Computed values

crystal  symmetry  system  method  remark  result
the gas-phase reaction VCl3(NEt2) → VCl3 + NEt2  -  -  a collision-limit estimate on CCSD(T)//PBE0-D3(BJ)  not checked against measurements; the program warned about an electronic state  log10 of an upper bound on the high-pressure rate constant in s⁻¹ (200 °C) -13.3; log10 of an upper bound on the high-pressure rate constant in s⁻¹ (300 °C) -7.6; log10 of an upper bound on the high-pressure rate constant in s⁻¹ (400 °C) -3.6
TaSi2(10-12) slab with one Sc atom substituted at the Ta site 1.2 Å below its Si-terminated surface  -  -  rev-vdW-DF2  -  height of Sc above the clean surface's top atoms -0.87 Å; displacement of Sc from the lattice site 0.36 Å; distance from Sc to the nearest Si 2.70 Å; distance from Sc to the nearest Ta 3.25 Å; Bader charge of Sc 1.36 e; largest displacement of a host atom 0.40 Å
diamond (C)  -  Cr_C defect, total spin moment of 2 μB in the 0 charge state and 1 μB in the -1 charge state  DD-r2SCAN  -  mass-weighted displacement ΔQ between the charge states (0/-1) 0.18 amu^½ Å; largest displacement of an atom between the charge states (0/-1) 0.01 Å
hydroxylated anatase TiO2(001) slab with 4.7 terminally bound OH per nm² of surface  -  N atom (bonded to O of the surface) of reacted NF3 (split into NO (with O from the slab, with no bond to the surface) and 3 × F (on Ti)), θ = 0.78 nm⁻²  r2SCAN+rVV10  the real surface's full reconstruction is left out; other products may be lower  bond length N-O (to the surface) 1.09 Å; height above the adsorbate-free surface's top heavy atom 1.2 Å
amorphous In-Ga-Zn oxide (In:Ga:Zn = 1:2:1)  -  O atom (neighbours Ga at 1.94 Å (which has 5 O), Zn at 2.02 Å (4 O), Ga at 2.03 Å (4 O), In at 2.31 Å (4 O); 1.83 Å from the defect) at an O vacancy with one H 3.8 Å away (charge 0; as H on metal; the missing O was bonded to 1 In and 2 Ga; the metals nearest to the vacant site are In at 1.5 Å, Ga at 1.8 Å, Zn at 2.3 Å, Ga at 2.8 Å and Zn at 3.7 Å)  r²SCAN  a learned potential made the glass; this form is never the stable one in HSE06  net s spin on the atom (in its PAW sphere) 0.005 electrons; net p spin on the atom (in its PAW sphere) 0.071 electrons
amorphous phase of In-Ga-Zn-O with 1:4:1 cation stoichiometry  -  Ga atom (bonded to 4 O; 2.54 Å from the defect) at interstitial H (charge -1; as a hydroxyl; nearest metals Ga at 2.5 Å, Zn at 2.5 Å, Ga at 2.5 Å, Ga at 2.5 Å and Ga at 2.7 Å)  r²SCAN  such values missed their lab check; a learned potential made the glass; metals trap two of the electrons, and in HSE06 such forms are almost never as stable as charge +1; includes a lasting rearrangement of the glass  quadrupole coupling C_Q of ⁷¹Ga 14.0 MHz; field-gradient asymmetry η 0.82
β-Si3N4  -  Rh_Si defect, charge -2, spin 3/2, about Cs symmetry, nucleus: Si with 4 N at 1.64 to 1.76 Å, 3.08 Å from the atom with the most spin, mean of 2 alike  DD-PBE0 on HSE06 geometries  the isotropic part lacks core polarization  isotropic ²⁹Si hyperfine coupling a -4.20 MHz; axial ²⁹Si hyperfine coupling b (A∥ = a + 2b) 0.45 MHz
OsAl  Pm-3m  isolated [100] nanowire with a diameter of 0.96 nm, made, Al8Os8 per period, 16 atoms in total  r²SCAN  partly reconstructed from the ideal cut  density of states at the Fermi level 0.801 states/(eV atom)
a-In-Zn-O (cation ratio In:Zn = 5:1)  -  In atom (bonded to 5 O; to 6 O without the defect; 2.26 Å from the defect) at an O vacancy (charge +2; the missing O was bonded to 3 In; nearest metals In at 2.3 Å, In at 2.5 Å, In at 3.2 Å, In at 3.6 Å and In at 3.7 Å)  r²SCAN  such values missed their lab check, which had only other elements; a learned potential made the glass; includes a lasting rearrangement of the glass  quadrupole coupling C_Q of ¹¹⁵In 296 MHz; field-gradient asymmetry η 0.61
hydrogen interstitial (H_i) in a-In-Hf-Zn-O with In:Hf:Zn = 3:1:2  -  -  DD-PBE0  a learned potential made the glass; not checked against measurements  standard deviation over samples of the transition level (+1/-1, between each charge's most stable site, counting only the hydride at -1) 0.13 eV
single-layer SnS-type Sn2SeTe with upper Sn/Se and lower Sn/Te atoms  -  relaxed from a polar initial structure  r²SCAN  not checked against measurements  lattice constant along the armchair axis 4.725 Å; lattice constant along the zigzag axis 4.329 Å; thickness between its outer atomic planes 2.87 Å; polar displacement of the metals along the armchair axis 0.409 Å; in-plane 2D polarization 323 pC/m; electrostatic potential step (vacuum above minus below) 0.014 V
amorphous phase of In-Ga-Zn-O with 3:2:1 cation stoichiometry  -  O atom (bonded to 2 In and 1 Ga; 3.96 Å from the defect) at an O vacancy holding one H (charge -1; as H on metal; the missing O was bonded to 1 In, 2 Ga and 1 Zn; nearest metals Ga at 1.8 Å, In at 1.9 Å, Ga at 2.3 Å, Zn at 2.3 Å and Ga at 3.5 Å)  r²SCAN  not checked against measurements; a learned potential made the glass; metals trap two of the electrons, and in HSE06 such forms are almost never as stable as charge +1; without the cell's charged background, about 0.2 eV higher per unit of positive charge; with the core hole its sign may differ  initial-state O 1s binding-energy shift (relative to its element's mean in the defect-free film) -0.58 eV; initial-state O 1s binding-energy shift (relative to the same atom without the defect) 0.06 eV
oxidation of the Si-C bond in Si(OH)F2-CH3 (a low-k organosilicate cluster model) by HO2⁻ in aqueous solution  -  3 more waters included explicitly, 1 mol dm⁻³ etchant, oxidation proceeds stepwise  ωB97M-V/SMD//B3LYP-D4  this method missed its lab check; probably too high, as this functional overestimates saddles with a long O-O bond  Gibbs energy of the second transition state relative to the separated reactants (C-O forms, Si-C breaks and O-O breaks, 25 °C) 97.7 kJ/mol
wurtzite-type Al0.86Sc0.14N(0001) capacitor with N-terminated VN(111) electrodes at zero bias  -  idealized single-domain stack with sharp interfaces, film of 8 cation planes with minority cations ordered in zigzag chains, its in-plane lattice imposed on VN (NaCl prototype)  PBEsol on r2SCAN+rVV10 geometries  not checked against measurements; an electrode reconstructed  out-of-plane electric field in the film (negative if it opposes the polarization) 0.8 MV/cm
clean Rh(111)  -  Cl atom (bonded to W, and to 2 Rh of the surface; one of 2 alike) of intact adsorbed WCl6, θ = 1.01 nm⁻²  RPBE ΔSCF on r2SCAN+rVV10 geometries  not checked against measurements; at best metastable, as a reacted form is lower  core-level Cl 2p3/2 binding-energy shift (relative to Cl bonded to W in gaseous WCl6, after adding the adsorbate-free surface's work function) -1.50 eV
a 4-atom Pd cluster on monolayer 1T-PtSe2  -  lowest flat-lying form  r2SCAN+rVV10  -  shortest Pd-Pd distance within the cluster 2.76 Å; shortest distance to a surface Se atom 2.40 Å; net Bader charge on the cluster 0.20 e; net Hirshfeld spin moment on the cluster 0.0 μB; adhesion energy against the free cluster frozen in this shape (positive if bound) 6.54 eV
amorphous phase of In-Ga-Zn-O with 2:1:3 cation stoichiometry  -  O atom (bonded to 1 Ga and 3 Zn; 3.45 Å from the defect) at interstitial H (charge -1; as a hydroxyl; nearest metals Zn at 2.5 Å, Ga at 2.7 Å, Zn at 2.7 Å, In at 2.9 Å and In at 2.9 Å)  LAK on r2SCAN geometries  such values missed their lab check; a learned potential made the glass; it may ionize in a larger cell; metals trap two of the electrons, and in HSE06 such forms are almost never as stable as charge +1; includes a lasting rearrangement of the glass  quadrupole coupling C_Q of ¹⁷O -2.57 MHz
the reaction Ir(acac)(CO)2* → Ir(CH3C(O)CC(CH3)O)(CO)2* + H* on Ir(111) precovered with 15.5 Zn per nm²  -  1.61 nm² cell, acac: acetylacetonate  RPBE//rev-vdW-DF2  -  energy of the transition state relative to the gas-phase reactant 4.20 eV
a-SiO2/a-InGaZnO4 stack  -  In atom (bonded to 5 O at 1.98 to 2.42 Å; 4.8 Å from the defect's centre; 0.6 Å into the amorphous SiO2 from the interface) at an O vacancy with added S (charge +6; 2.8 Å into the amorphous InGaZnO4 from the interface) in a stack  HSE06 ΔSCF  atoms' shifts narrowly missed their lab check; one small model of the interface; includes a wider rearrangement of the stack; an unsure alignment; atoms move off their sites; the passivant doesn't stay bonded at the defect  core-level In 3d binding-energy shift (relative to the same atom without the defect) 1.31 eV
a-In-Ga-O (cation ratio In:Ga = 1:5)  -  O atom (neighbours Ga at 1.82 Å (which has 4 O), Ga at 1.83 Å (4 O), Ga at 2.08 Å (3 O); 3.13 Å from the defect) at an O vacancy holding one H (charge -1; as H on metal; the missing O was bonded to 4 Ga; nearest metals Ga at 1.4 Å, Ga at 1.8 Å, Ga at 2.3 Å, Ga at 2.5 Å and Ga at 3.3 Å)  LAK on r2SCAN geometries  such values missed their lab check; a learned potential made the glass; it may ionize in a larger cell; metals trap two of the electrons, and in HSE06 such forms are almost never as stable as charge +1; the sign means little, as η is near 1  quadrupole coupling C_Q of ¹⁷O 4.91 MHz; field-gradient asymmetry η 0.90
OH/H-terminated Ge(100)-(2×1) (one of each per dimer, all OH on the same side of the dimer row)  -  C atom (in C8H25HfN4; bonded to 3 H and N; C-N 1.45 Å; one of 4 alike) of reacted Hf(NMe2)4 (turned into C8H26HfN4O (with H2O from the slab, on Ge and O)), θ = 0.78 nm⁻²  r2SCAN on r2SCAN+rVV10 geometries  other products may be lower  Bader charge of C (ground state) 0.41 e; Bader charge of C (with the core hole, counting its charge) -0.77 e; adsorbate's gain of Bader electrons with the core hole (which overstates the charge transfer) 0.18; range of the initial-state C 1s shifts over the like atoms (highest less lowest) 0.34 eV
aqueous cleavage of the Si-Si bond of Si(OH)3-SiH2BH3⁻ (a cluster model of boron-doped silicon) by water  -  in neat water with 3 additional explicit waters, associative route  DLPNO-CCSD(T)/CBS//B3LYP-D4 plus ωB97M-V/SMD solvation  this method missed its lab check  Gibbs energy of the reactant complex relative to the separated reactants (25 °C) 11.4 kJ/mol; Gibbs energy of the first transition state relative to the separated reactants (Si-O forms and 2 H transfers, 25 °C) 123.1 kJ/mol; Gibbs energy of the intermediate relative to the separated reactants (adduct, 25 °C) 117.7 kJ/mol; Gibbs energy of the second transition state relative to the separated reactants (Si-Si breaks and H transfer, 25 °C) 169.5 kJ/mol; Gibbs energy of the product complex relative to the separated reactants (25 °C) -95.1 kJ/mol
AlAs  F-43m  Mn on Al's site at the As core of the 30° Shockley partial, Burgers vector 1/6⟨112⟩, line along ⟨110⟩, glide plane (111), core structure: glide set, with its core atoms paired along the line, one defect per 16.1 Å of line  r²SCAN  -  distance from Mn to its nearest atom (at the core, charge -1) 2.52 Å; Löwdin charge of Mn (at the core, charge -1) 1.09 e; Hirshfeld moment of Mn (at the core, charge -1) 4.44 μB; distance of its best site from the core's centre (charge -1) 1.8 Å; excess Voronoi volume of its best site in the clean core (charge -1) 7.8 %
monoclinic ZrO2  P21/c  N on O's site next to Y on Zr's site, charge +4, at a 3-fold site of O, C1 symmetry, local vibrational mode: the 3rd highest of 3  PBEsol at r2SCAN's lattice  its lab check passed, but had no case like this; the structure may be metastable in r2SCAN  harmonic wavenumber 874 cm-1